Computed values

## amorphous ternary oxide containing indium and gallium in a mole ratio of 2 to 1, O atom (bonded to 4 In at 2.07 to 2.44 Å), no defects, quench #6
LAK on r2SCAN geometries results
remark: such values missed their lab check; a learned potential made the glass
quadrupole coupling C_Q of ¹⁷O: 3.13 MHz

## InGaZnO$_4$ (amorphous, low density, 5.24 g/cm³), O atom (bonded to 1 In, 1 Ga and 2 Zn; 3.43 Å from the defect) at interstitial H (charge -1; as a hydroxyl; nearest metals Zn at 2.5 Å, Zn at 2.6 Å, In at 2.8 Å, Ga at 2.9 Å and Zn at 3.1 Å)
LAK on r2SCAN geometries results
remark: such values missed their lab check; a learned potential made the glass; the structure isn't a minimum in HSE06; metals trap two of the electrons, and in HSE06 such forms are almost never as stable as charge +1
quadrupole coupling C_Q of ¹⁷O: 3.58 MHz

## amorphous ternary oxide containing gallium and zinc in a mole ratio of 5 to 1, O atom (bonded to 3 Ga; 2.73 Å from the defect) at an O vacancy with one H 3.9 Å away (charge -1; as H on metal; the missing O was bonded to 2 Ga and 2 Zn; the metals nearest to the vacant site are Ga at 1.4 Å, Ga at 1.7 Å, Ga at 2.1 Å, Ga at 3.0 Å and Ga at 3.6 Å)
DFT-r2SCAN results
remark: such values missed their lab check; a learned potential made the glass; metals trap two of the electrons
quadrupole coupling C_Q of ¹⁷O: 6.01 MHz
field-gradient asymmetry η: 0.47

## amorphous phase of In-Ga-Zn-O with 3:2:1 cation stoichiometry, O atom (bonded to 1 In, 1 Ga and 2 Zn; to 1 Ga and 2 Zn without the defect; 3.68 Å from the defect) at an O vacancy (charge 0; the missing O was bonded to 1 In, 1 Ga and 2 Zn; nearest metals Ga at 1.7 Å, Zn at 2.0 Å, In at 2.4 Å, Zn at 2.5 Å and Ga at 3.2 Å)
DFT-r2SCAN results
remark: such values missed their lab check; a learned potential made the glass
quadrupole coupling C_Q of ¹⁷O: 3.59 MHz
field-gradient asymmetry η: 0.75

## amorphous ternary oxide containing indium and gallium in a mole ratio of 1 to 2, O atom (bonded to 2 In and 2 Ga; 3.86 Å from the defect) at an O vacancy (charge +2; the missing O was bonded to 1 In and 2 Ga; nearest metals Ga at 1.7 Å, Ga at 2.0 Å, In at 2.5 Å, Ga at 3.0 Å and Ga at 3.0 Å)
DFT-r2SCAN results
remark: such values missed their lab check; a learned potential made the glass; the sign means little, as η is near 1
quadrupole coupling C_Q of ¹⁷O: 3.51 MHz
field-gradient asymmetry η: 0.92

## amorphous ternary oxide containing gallium and zinc in a mole ratio of 1 to 5, O atom (bonded to 4 Zn; 2.46 Å from the defect) at an O vacancy holding one H (charge -1; as H on metal; the missing O was bonded to 1 Ga and 3 Zn; nearest metals Ga at 1.6 Å, Zn at 1.7 Å, Zn at 2.1 Å, Zn at 2.2 Å and Zn at 3.0 Å)
DFT-r2SCAN results
remark: such values missed their lab check; a learned potential made the glass; it may ionize in a larger cell; metals trap two of the electrons, and in HSE06 such forms are almost never as stable as charge +1
quadrupole coupling C_Q of ¹⁷O: 2.36 MHz
field-gradient asymmetry η: 0.87

## amorphous ternary oxide containing indium and gallium in a mole ratio of 1 to 5, O atom (bonded to 1 In and 2 Ga at 1.83 to 2.10 Å), no defects, quench #3
LAK on r2SCAN geometries results
remark: such values missed their lab check; a learned potential made the glass
quadrupole coupling C_Q of ¹⁷O: 5.07 MHz

## amorphous ternary oxide containing indium and gallium in a mole ratio of 3 to 1, O atom (bonded to 3 In; to 3 In and 1 Ga without the defect; 2.39 Å from the defect) at interstitial H (charge +1; as a hydroxyl; nearest metals Ga at 2.5 Å, In at 2.5 Å, In at 2.6 Å, In at 2.6 Å and In at 3.1 Å)
LAK on r2SCAN geometries results
remark: such values missed their lab check; a learned potential made the glass
quadrupole coupling C_Q of ¹⁷O: 3.54 MHz

## amorphous phase of In-Ga-Zn-O with 1:3:2 cation stoichiometry, O atom (bonded to 1 In, 1 Ga and 2 Zn; 2.55 Å from the defect) at an O vacancy (charge 0; the missing O was bonded to 2 Ga and 1 Zn; nearest metals Ga at 1.5 Å, Ga at 1.5 Å, Zn at 2.0 Å, Ga at 2.9 Å and Zn at 3.5 Å)
LAK on r2SCAN geometries results
remark: such values missed their lab check; a learned potential made the glass
quadrupole coupling C_Q of ¹⁷O: -1.66 MHz

## amorphous ternary oxide containing indium and zinc in a mole ratio of 1 to 3, O atom (bonded to 1 In and 3 Zn; 3.63 Å from the defect) at an O vacancy holding one H (charge -1; as H on metal; the missing O was bonded to 2 In and 1 Zn; nearest metals Zn at 1.9 Å, In at 2.1 Å, In at 2.2 Å, Zn at 2.6 Å and Zn at 2.9 Å)
LAK on r2SCAN geometries results
remark: such values missed their lab check; a learned potential made the glass; it may ionize in a larger cell; metals trap two of the electrons, and in HSE06 such forms are almost never as stable as charge +1
quadrupole coupling C_Q of ¹⁷O: 4.26 MHz

## amorphous phase of In-Ga-Zn-O with 10:1:1 cation stoichiometry, O atom (bonded to 3 In and 1 Ga at 1.87 to 2.44 Å), no defects, quench #7
r2SCAN with semicore states results
remark: such values missed their lab check; a learned potential made the glass
quadrupole coupling C_Q of ¹⁷O: 3.41 MHz

## amorphous phase of In-Ga-Zn-O with 5:1:3 cation stoichiometry, O atom (bonded to 2 In and 2 Zn; 3.23 Å from the defect) at interstitial H (charge -1; as H on metal; nearest metals In at 1.8 Å, In at 1.9 Å, Zn at 2.7 Å, Zn at 3.4 Å and In at 3.4 Å)
HSE06 on r2SCAN geometries results
remark: such values missed their lab check; a learned potential made the glass; usually not the lowest form at this charge; includes a lasting rearrangement of the glass; the sign means little, as η is near 1
quadrupole coupling C_Q of ¹⁷O: 2.43 MHz

## amorphous phase of In-Ga-Zn-O with 1:1:2 cation stoichiometry, O atom (bonded to 1 In and 2 Zn; 2.48 Å from the defect) at an O vacancy (charge +2; the missing O was bonded to 2 In and 2 Zn; nearest metals Zn at 2.3 Å, In at 2.3 Å, In at 2.4 Å, Zn at 2.9 Å and Zn at 3.2 Å)
LAK on r2SCAN geometries results
remark: such values missed their lab check; a learned potential made the glass; includes a lasting rearrangement of the glass
quadrupole coupling C_Q of ¹⁷O: -4.06 MHz

## amorphous ternary oxide containing gallium and zinc in a mole ratio of 2 to 1, O atom (bonded to 2 Ga and 2 Zn at 1.88 to 2.13 Å) (the higher in coupling of 2 such), no defects, quench #3
r2SCAN with semicore states results
remark: such values missed their lab check; a learned potential made the glass
quadrupole coupling C_Q of ¹⁷O: 2.92 MHz

## amorphous In-Zn oxide (In:Zn = 2:1), O atom (bonded to 1 In and 3 Zn at 1.96 to 2.12 Å) (the lower in coupling of 2 such), defect-free, quenched sample 7
LAK on r2SCAN geometries results
remark: such values missed their lab check; a learned potential made the glass
quadrupole coupling C_Q of ¹⁷O: -3.08 MHz

## amorphous ternary oxide containing gallium and zinc in a mole ratio of 1 to 2, O atom (bonded to 3 Zn; 3.43 Å from the defect) at an O vacancy (charge 0; the missing O was bonded to 1 Ga and 3 Zn; nearest metals Zn at 1.5 Å, Ga at 1.7 Å, Zn at 2.2 Å, Zn at 2.2 Å and Zn at 3.3 Å)
HSE06 on r2SCAN geometries results
remark: such values missed their lab check; a learned potential made the glass
quadrupole coupling C_Q of ¹⁷O: 5.40 MHz

## a-Ga$_2$O$_3$, O atom (bonded to 3 Ga; 2.83 Å from the defect) at an O vacancy with one H 3.0 Å away (charge -1; as H on metal; the missing O was bonded to 3 Ga; the metals nearest to the vacant site are Ga at 1.5 Å, Ga at 1.8 Å, Ga at 2.3 Å, Ga at 3.2 Å and Ga at 3.5 Å)
LAK on r2SCAN geometries results
remark: such values missed their lab check; a learned potential made the glass; metals trap two of the electrons
quadrupole coupling C_Q of ¹⁷O: 5.67 MHz

## amorphous ternary oxide containing gallium and zinc in a mole ratio of 1 to 1, O atom (bonded to 1 Ga and 3 Zn; 3.17 Å from the defect) at an O vacancy (charge +2; the missing O was bonded to 2 Ga and 1 Zn; nearest metals Ga at 2.0 Å, Ga at 2.1 Å, Zn at 2.5 Å, Ga at 3.3 Å and Ga at 3.4 Å)
HSE06 on r2SCAN geometries results
remark: such values missed their lab check; a learned potential made the glass
quadrupole coupling C_Q of ¹⁷O: -3.80 MHz

## amorphous ternary oxide containing indium and zinc in a mole ratio of 1 to 2, O atom (bonded to 1 In and 3 Zn; 4.00 Å from the defect) at an O vacancy holding one H (charge -1; as H on metal; the missing O was bonded to 2 In and 2 Zn; nearest metals Zn at 1.9 Å, In at 1.9 Å, Zn at 2.4 Å, In at 2.6 Å and Zn at 3.0 Å)
LAK on r2SCAN geometries results
remark: such values missed their lab check; a learned potential made the glass; it may ionize in a larger cell; metals trap two of the electrons, and in HSE06 such forms are almost never as stable as charge +1
quadrupole coupling C_Q of ¹⁷O: -1.73 MHz

## amorphous ternary oxide containing indium and gallium in a mole ratio of 1 to 1, O atom (bonded to 2 In and 2 Ga at 1.95 to 2.28 Å), no defects, quench #5
r2SCAN with semicore states results
remark: such values missed their lab check; a learned potential made the glass
quadrupole coupling C_Q of ¹⁷O: 1.91 MHz

## amorphous In-Ga-Zn oxide (In:Ga:Zn = 2:3:1), O atom (bonded to 2 Ga and 1 Zn; to 1 In, 2 Ga and 1 Zn without the defect; 2.80 Å from the defect) at interstitial H (charge +1; as a hydroxyl; nearest metals Ga at 2.5 Å, Ga at 2.6 Å, Ga at 2.6 Å, Zn at 2.7 Å and In at 2.8 Å)
DFT-r2SCAN results
remark: such values missed their lab check; a learned potential made the glass; the sign means little, as η is near 1
quadrupole coupling C_Q of ¹⁷O: -3.74 MHz
field-gradient asymmetry η: 0.94

## amorphous phase of In-Ga-Zn-O with 1:4:1 cation stoichiometry, O atom (bonded to 1 In and 2 Ga; 3.07 Å from the defect) at interstitial H (charge -1; as H on metal; nearest metals In at 1.8 Å, In at 3.0 Å, Ga at 3.1 Å, Ga at 3.2 Å and Ga at 3.2 Å)
DFT-r2SCAN results
remark: such values missed their lab check; a learned potential made the glass; usually not the lowest form at this charge; includes a lasting rearrangement of the glass
quadrupole coupling C_Q of ¹⁷O: 5.18 MHz
field-gradient asymmetry η: 0.10

## amorphous ternary oxide containing indium and zinc in a mole ratio of 1 to 5, O atom (bonded to 1 In and 3 Zn; 3.02 Å from the defect) at an O vacancy holding one H (charge +1; as H on metal; the missing O was bonded to 1 In and 3 Zn; nearest metals Zn at 2.0 Å, Zn at 2.2 Å, In at 2.6 Å, Zn at 2.7 Å and Zn at 3.2 Å)
HSE06 on r2SCAN geometries results
remark: such values missed their lab check; a learned potential made the glass
quadrupole coupling C_Q of ¹⁷O: -1.27 MHz

## amorphous phase of In-Ga-Zn-O with 2:1:3 cation stoichiometry, O atom (bonded to 1 In, 1 Ga and 2 Zn; 3.76 Å from the defect) at interstitial H (charge +1; as a hydroxyl; nearest metals In at 2.5 Å, In at 2.6 Å, Ga at 2.6 Å, Zn at 2.7 Å and In at 2.7 Å)
HSE06 on r2SCAN geometries results
remark: such values missed their lab check; a learned potential made the glass
quadrupole coupling C_Q of ¹⁷O: -2.20 MHz